## pair of neutral I and Xe atoms in vacuum, lowest state found, E(AB) − E(A) − E(B)
scalar-relativistic ωB97M-V results
remark: not checked against measurements
energy relative to the separated atoms at R = 0.8 Å: 817.3 eV
energy relative to the separated atoms at R = 0.9 Å: 528.7 eV
energy relative to the separated atoms at R = 1 Å: 347.7 eV
energy relative to the separated atoms at R = 1.1 Å: 235.6 eV
energy relative to the separated atoms at R = 1.2 Å: 164.0 eV
energy relative to the separated atoms at R = 1.3 Å: 116.4 eV

## vapor-phase ligand metathesis of CuI with BH<sub>3</sub> giving CuH and BH<sub>2</sub>I
PBE0-D3(BJ)//ωB97X-D3(BJ) results
remark: not checked against measurements
heat of reaction ΔH at 298 K: 84.7 kJ/mol

## gallium on the hafnium site near the interface of a-HfO<sub>2</sub> on a-InGaZn<sub>4</sub>O<sub>7</sub>, a-HfO<sub>2</sub> side, 0.7 Å from interface 1, site with 5 O nearest neighbors
HSE06 results
remark: one site in one model
net spin magnetic moment in charge state 0: 1 μB
Ga–O bond length, the shortest bond of the Ga atom, in charge state 0: 1.864 angstrom
partial charge of the gallium atom from intrinsic atomic orbitals, charge state 0: 1.01 e
largest atomic Hirshfeld spin population, on O, charge state 0: 0.51 μB

## methylated amorphous SiO2 (a model of SiOCH), with 2.8 Si-CH3 and 1.4 OH per nm², H2 adsorbed on a full inhibitor layer of acetic acid (bound by AcOH + OH* → C2H3O2* + H2O; 0.7 per nm²), 1.45 nm² cell
rev-vdW-DF2//r2SCAN+rVV10 results
remark: r2SCAN+rVV10 missed its lab check on layers' densities and losses; one patch of a glass that a learned potential made; the slab may have a lower form
non-dissociative adsorption energy (negative if bound): -0.08 eV

## Ir(C<sub>2</sub>H<sub>4</sub>)<sub>2</sub>* → Ir(C<sub>2</sub>H<sub>4</sub>)* + C<sub>2</sub>H<sub>4</sub>* on Al/Ir-terminated IrAl(110)
r2SCAN+rVV10//rev-vdW-DF2 results
remark: the same calculation in rev-vdW-DF2 missed its lab check
activation barrier relative to the adsorbed reactant: 0.76 eV

## prereaction complex for CH<sub>3</sub>CH<sub>2</sub>OH(g) + Si(O)(OSiH<sub>3</sub>)<sub>3</sub>(g) → CH<sub>2</sub>CH<sub>2</sub>OH(g) + Si(OH)(OSiH<sub>3</sub>)<sub>3</sub>(g), doublet; second reactant: a molecular model of a non-bridging oxygen, which is an Si-O radical; surface modeled: silica
PW6B95-D3(BJ)//ωB97X-D3(BJ) results
remark: not checked against measurements
enthalpy relative to the separated reactants at 298 K: -40.6 kJ/mol

## the gas-phase dissociative electron attachment e⁻ + InMeF(dmp) → InMe(dmp)⁻ + F, dmp: 3-dimethylaminopropyl
r2SCAN-D4//ωB97X-D3(BJ) results
remark: not checked against measurements
thermochemical onset at 0 K: 4.60 eV

## cubic InP (F-43m, No. 216), V<sub>In</sub>–H<sub>i</sub>, charge -2, atom: P with 1 H at 1.42 Å and 3 In at 2.56 Å, 1.4 Å from the defect
PBEsol ΔSCF on r2SCAN geometries results
remark: such values missed their lab check, which had only other elements; one k-point can split like atoms by about 0.3 eV
E<sub>B</sub>(P 2p) − E<sub>B</sub>(P 2p, perfect crystal): -0.03 eV